CdI in P-3m1; r2SCAN meta-GGA; m_h* along the heaviest direction: 4.50 m_0; energy separation between the highest and second-highest valence bands at the VBM k-point: 0.97 eV; closest approach in energy of the next band to the lowest conduction band in the vicinity of the CBM: 1.96 eV; minimum energy spacing between the highest and second-highest valence bands near the band edge: 0.90 eV; r2SCAN-calculated average conduction-band effective mass parallel to the layers: 0.26 m_0
LiInSe2 in Pna2_1; r2SCAN+rVV10; m_h* along the heaviest direction: 1.74 m_0; energy separation between the highest and second-highest valence bands at the VBM k-point: 0.04 eV; closest approach in energy of the next band to the lowest conduction band in the vicinity of the CBM: 0.67 eV; minimum energy spacing between the highest and second-highest valence bands near the band edge: 0.01 eV
Ca3GeS4 in R3m; r2SCAN+rVV10; m_h* along the heaviest direction: 0.25 m_0; energy separation between the highest and second-highest valence bands at the VBM k-point: 2.71 eV; closest approach in energy of the next band to the lowest conduction band in the vicinity of the CBM: 0.38 eV; minimum energy spacing between the highest and second-highest valence bands near the band edge: 2.59 eV
3R-ZrCl2; a calculation of effective masses (r2SCAN on HSE06+D3's structure, without spin-orbit coupling) (remark: or more); m_h* along the heaviest direction: 50 m_0
PtRhSeBr5 in P-1; r2SCAN+rVV10; m_h* along the heaviest direction: 4.01 m_0; energy separation between the highest and second-highest valence bands at the VBM k-point: 0.28 eV; closest approach in energy of the next band to the lowest conduction band in the vicinity of the CBM: 0.16 eV; minimum energy spacing between the highest and second-highest valence bands near the band edge: 0.08 eV; lightest in-plane electron effective mass: 0.64 m_0; in-plane electron mass anisotropy m*_max/m*_min: 10.7
Li2ZnGeO4 in Pmn2_1; r2SCAN meta-GGA; m_h* along the heaviest direction: 6.26 m_0; energy separation between the highest and second-highest valence bands at the VBM k-point: 0.01 eV; closest approach in energy of the next band to the lowest conduction band in the vicinity of the CBM: 2.92 eV; minimum energy spacing between the highest and second-highest valence bands near the band edge: 0.00 eV
orthorhombic TlF in Pbcm; r2SCAN meta-GGA; m_h* along the heaviest direction: 3.55 m_0; energy separation between the highest and second-highest valence bands at the VBM k-point: 0.02 eV; closest approach in energy of the next band to the lowest conduction band in the vicinity of the CBM: 0.00 eV; minimum energy spacing between the highest and second-highest valence bands near the band edge: 0.00 eV; averaged effective mass of the heavier carrier type (electron or hole): 2.61 m_0; mean effective mass ratio max(m_e*, m_h*)/min(m_e*, m_h*): 6.45
SrSnN2 in I-42d; r2SCAN+rVV10; m_h* along the heaviest direction: 2.35 m_0; energy separation between the highest and second-highest valence bands at the VBM k-point: 0.67 eV; closest approach in energy of the next band to the lowest conduction band in the vicinity of the CBM: 2.49 eV; minimum energy spacing between the highest and second-highest valence bands near the band edge: 0.59 eV; abs(E_c↑ − E_c↓): 0.00 eV; absolute VBM offset between spin channels: 0.00 eV
Rb2Cd2TeO6 in C2/m; r2SCAN meta-GGA; m_h* along the heaviest direction: 35.94 m_0; energy separation between the highest and second-highest valence bands at the VBM k-point: 0.33 eV; closest approach in energy of the next band to the lowest conduction band in the vicinity of the CBM: 3.30 eV; minimum energy spacing between the highest and second-highest valence bands near the band edge: 0.08 eV; abs(E_c↑ − E_c↓): 0.00 eV; absolute VBM offset between spin channels: 0.00 eV
CuSe2Cl in P2_1/c; r2SCAN+rVV10; m_h* along the heaviest direction: 14.85 m_0; energy separation between the highest and second-highest valence bands at the VBM k-point: 0.07 eV; closest approach in energy of the next band to the lowest conduction band in the vicinity of the CBM: 0.23 eV; minimum energy spacing between the highest and second-highest valence bands near the band edge: 0.00 eV; lightest in-plane electron effective mass: 0.65 m_0; in-plane electron mass anisotropy m*_max/m*_min: 2.6
InNbO3 in R3m; r2SCAN meta-GGA; m_h* along the heaviest direction: 0.55 m_0; closest approach in energy of the next band to the lowest conduction band in the vicinity of the CBM: 0.00 eV; abs(E_c↑ − E_c↓): 0.00 eV; absolute VBM offset between spin channels: 0.00 eV; averaged effective mass of the heavier carrier type (electron or hole): 1.74 m_0
MgZnGe2As4 in I-4; r2SCAN+rVV10; m_h* along the heaviest direction: 0.42 m_0; energy separation between the highest and second-highest valence bands at the VBM k-point: 0.13 eV; closest approach in energy of the next band to the lowest conduction band in the vicinity of the CBM: 0.54 eV; minimum energy spacing between the highest and second-highest valence bands near the band edge: 0.06 eV; abs(E_c↑ − E_c↓): 0.00 eV; absolute VBM offset between spin channels: 0.00 eV
CaLu2Po4 in Imma; r2SCAN+rVV10; m_h* along the heaviest direction: 0.47 m_0; energy separation between the highest and second-highest valence bands at the VBM k-point: 0.01 eV; closest approach in energy of the next band to the lowest conduction band in the vicinity of the CBM: 0.06 eV; minimum energy spacing between the highest and second-highest valence bands near the band edge: 0.00 eV
Li2CaS2 in P-3m1; r2SCAN+rVV10; m_h* along the heaviest direction: 1.53 m_0; energy separation between the highest and second-highest valence bands at the VBM k-point: 0.00 eV; closest approach in energy of the next band to the lowest conduction band in the vicinity of the CBM: 1.08 eV; minimum energy spacing between the highest and second-highest valence bands near the band edge: 0.00 eV
RbSnBr3 in Pmc2_1; r2SCAN+rVV10; m_h* along the heaviest direction: 0.51 m_0; energy separation between the highest and second-highest valence bands at the VBM k-point: 1.19 eV; closest approach in energy of the next band to the lowest conduction band in the vicinity of the CBM: 0.29 eV; minimum energy spacing between the highest and second-highest valence bands near the band edge: 1.03 eV
InTeBr in P2_1/c; r2SCAN+rVV10; m_h* along the heaviest direction: 2.09 m_0; energy separation between the highest and second-highest valence bands at the VBM k-point: 0.38 eV; closest approach in energy of the next band to the lowest conduction band in the vicinity of the CBM: 0.00 eV; minimum energy spacing between the highest and second-highest valence bands near the band edge: 0.24 eV; lightest in-plane hole effective mass: 0.66 m_0; in-plane m*_h,max/m*_h,min: 3.2